First-principles data

Crystal & Symmetry & System & experiment & Theory & ΔE_f [eV atom⁻¹] \\
\hline
La2NiInO6 & P21/c, No. 14 & - & - & r2SCAN & -2.60 \\
Cu4SnTe4 & P-3m1, No. 164 & - & - & r2SCAN+rVV10 & -0.07 \\
AgMnSbO4F2 & P-1, No. 2 & - & - & r2SCAN+U+rVV10 & -1.72 \\
W26Bi & Im-3m, No. 229 & without spin polarization & - & r2SCAN & 0.13 \\
YCu3Sb3 & P63/mmc, No. 194 & - & - & r2SCAN+rVV10 & -0.23 \\
CuAsF6 (copper(I) hexafluoroarsenate) & R-3, No. 148 & - & - & r2SCAN & -2.02 \\
LaZrO2 & P21212, No. 18 & - & - & r2SCAN & -2.92 \\
orthorhombic SiP & Cmc21 & - & formation enthalpy = -15 kcal/mol & r2SCAN+rVV10 & -0.17 \\
Mg3TeO6 & R3 & - & - & r2SCAN+rVV10 & -2.39 \\
CuHfTaTe5 & P21/m, No. 11 & - & - & r2SCAN+rVV10 & -0.56 \\
CoPdGa & Pnma, No. 62 & - & - & r2SCAN & -0.26 \\
RbTiCdAs2 & Pmmn, No. 59 & - & - & r2SCAN & -0.67 \\
Cs2NiF6 & Fm-3m & - & - & HSE06 & -2.36 \\
Ta7BiP & C2/m & - & - & r2SCAN+rVV10 & -0.28 \\
Li2Sc3P3S & P3m1, No. 156 & - & - & r2SCAN & -1.60 \\
V2O5 (vanadium pentoxide) & F-43m, No. 216 & - & V2O5 (Pmmn): formation enthalpy = -1600 kJ/mol (298 K) & r2SCAN+rVV10 & -2.22 \\
Mo3Re2C & P4132, No. 213 & - & - & r2SCAN & 0.00 \\
Be2SiON2 & P63mc, No. 186 & - & - & r2SCAN & -1.89 \\
Cu2Pd3Te4 & P-3m1 & - & - & r2SCAN+rVV10 & -0.25 \\
Ru2WO6 & P321, No. 150 & - & - & r2SCAN & -1.59 \\
Li3NbO3 & R-3, No. 148 & - & - & r2SCAN & -2.17 \\
CaNi3GeO8 & R-3m, No. 166 & - & - & r2SCAN & -1.56 \\
MgCr(CO3)2 & I4/mcm, No. 140 & - & - & r2SCAN+U+rVV10 & -1.83 \\
hcp Nb & P63/mmc & no spin & - & r2SCAN & 0.31 \\